Calculated properties

We ran PW91 on NaLiTaNbO6 (R3) (remark: doubtful: it includes the strain energy of another functional's geometry) and found that its formation energy referenced to the R3 phases of Li$_{2}$TaNbO$_{6}$ and Na$_{2}$TaNbO$_{6}$ is 14.89 meV per atom.